Computed values

diffusion of the interstitial O along the coincidence interface of RuAl(110) with N-terminated TiN(111), near-coincidence 13:21 cell, rotated through 11.3°, TiN layer under 1.7% and -1.2% in-plane strain
functional: r2SCAN
remark: this method missed its lab check; an idealized interface; metastable, as the host can rebuild around the defect
migration barrier along [001]: 1.75 eV
migration barrier along [1-10]: 1.75 eV
lowest activation energy for migration along the boundary minus that in the bulk: 0.16 eV
migration barrier in the easiest direction minus the bulk's, plus the segregation energy: -0.45 eV

Ni2Al3 (P-3m1), Sb diffusing by the vacancy mechanism, substituting for Al, as a complex with a vacant Al site
functional: RPBE on r2SCAN geometries
remark: not checked against measurements; an upper bound; activation energies built on it missed their lab check
Em in the (001) plane: 1.27 eV
upper bound on the barrier to 3D long-range migration, Em: 1.76 eV
highest transition-state energy among the impurity hops, referenced to the ground-state impurity–vacancy complex: 1.01 eV

Re (P63/mmc), Sn diffusing by the vacancy mechanism, substituting for Re, as a complex with a vacant Re site
functional: PBEsol on r2SCAN geometries
remark: not checked against measurements
Em in the (001) plane: 2.03 eV
upper bound on the barrier to 3D long-range migration, Em: 2.09 eV
highest transition-state energy among the impurity hops, referenced to the ground-state impurity–vacancy complex: 1.07 eV
vacancy–solute binding energy, positive for attraction: 0.58 eV

VN (P-6m2), Bi migration by the vacancy mechanism, on V's site, paired with a vacancy of V
functional: optB86b-vdW on r2SCAN geometries
remark: not checked against measurements; a structure wasn't relaxed in its final electronic state; activation energies built on it missed their lab check
Em in the (001) plane: 3.07 eV
upper bound on the barrier to 3D long-range migration, Em: 3.33 eV
highest transition-state energy among the impurity hops, referenced to the ground-state impurity–vacancy complex: 1.60 eV

OsAl (Pm-3m), Co migration by the vacancy mechanism, on Os's site, paired with a vacancy of Os
functional: optB86b-vdW on r2SCAN geometries
remark: not checked against measurements; an upper bound; activation energies built on it missed their lab check
migration barrier in all three dimensions: 2.84 eV
highest transition-state energy among the impurity hops, referenced to the ground-state impurity–vacancy complex: 2.82 eV

zinc-blende InP (F-43m), C interstitial migration, path: the lowest for long-range travel, charge +2
functional: HSE06
barrier height for migration: 1.33 eV

Ti2AlC (P63/mmc), Na diffusing by the vacancy mechanism, substituting for Al, as a complex with a vacant Al site
functional: optB86b-vdW on r2SCAN geometries
remark: not checked against measurements; a structure wasn't relaxed in its final electronic state; activation energies built on it missed their lab check
Em in the (001) plane: 0.77 eV
highest transition-state energy among the impurity hops, referenced to the ground-state impurity–vacancy complex: 0.40 eV

NbSi2 (P6222), Rh diffusing by the vacancy mechanism, substituting for Nb, as a complex with a vacant Nb site
functional: RPBE on r2SCAN geometries
remark: not checked against measurements; an upper bound; activation energies built on it missed their lab check
migration energy along [001]: 4.66 eV
upper bound on the barrier to 3D long-range migration, Em: 4.80 eV
highest transition-state energy among the impurity hops, referenced to the ground-state impurity–vacancy complex: 3.74 eV

Mo3Si (Pm-3n), Cd interstitial migration
functional: RPBE on r2SCAN geometries
remark: not checked against measurements; a lower path may be missing
migration barrier in all three dimensions: 2.01 eV
dissolution energy of Cd at the rate-limiting saddle point (reference: bulk cadmium): 9.89 eV

wurtzite BeO (P63mc), Zn interstitial migration, path: the lowest for long-range travel within one plane, charge 0
functional: PBEsol
remark: not checked against measurements
barrier height for migration: 1.12 eV

NiAl (Pm-3m), Y diffusing by the vacancy mechanism, substituting for Al, as a complex with a vacant Al site
functional: r2SCAN
remark: not checked against measurements; activation energies built on it missed their lab check
migration barrier in all three dimensions: 2.55 eV
highest transition-state energy among the impurity hops, referenced to the ground-state impurity–vacancy complex: 2.55 eV

Ni3Si (Pm-3m), Al migration by the interstitial mechanism
functional: PBEsol on r2SCAN geometries
remark: not checked against measurements; a lower, disordered structure isn't counted
Em in the (100) plane: 1.07 eV
migration barrier in all three dimensions: 1.25 eV
dissolution energy of Al at the rate-limiting saddle point (reference: bulk aluminum): 4.11 eV

diffusion of the O vacancy along the (-101) twin boundary in monoclinic HfO2, charge 0
functional: DD-PBE0
remark: the same calculation in r2SCAN missed its lab check; not relaxed in its magnetic state
migration barrier along [010]: 2.23 eV
lowest activation energy for migration along the boundary minus that in the bulk: -0.11 eV
migration barrier in the easiest direction minus the bulk's, plus the segregation energy: -0.27 eV

WC (P-6m2), K migration by the vacancy mechanism, on W's site, paired with a vacancy of W
functional: optB86b-vdW on r2SCAN geometries
remark: not checked against measurements; activation energies built on it missed their lab check
Em in the (001) plane: 4.75 eV
upper bound on the barrier to 3D long-range migration, Em: 4.75 eV
highest transition-state energy among the impurity hops, referenced to the ground-state impurity–vacancy complex: 1.60 eV

Ta4N5 (I4/m), Na interstitial migration
functional: RPBE on r2SCAN geometries
remark: not checked against measurements; a lower path may be missing
migration energy along [001]: 5.22 eV
upper bound on the barrier to 3D long-range migration, Em: 5.33 eV
dissolution energy of Na at the rate-limiting saddle point (reference: bulk sodium): 6.16 eV

diffusion of the interstitial B along the (112)[1-10] symmetric tilt grain boundary in C11b MoSi2
functional: PBEsol
remark: not checked against measurements; a path might leave an antisite behind
migration barrier along [1-10]: 2.64 eV
migration barrier along [11-1]: 1.82 eV
lowest activation energy for migration along the boundary minus that in the bulk: -0.12 eV
migration barrier in the easiest direction minus the bulk's, plus the segregation energy: -1.61 eV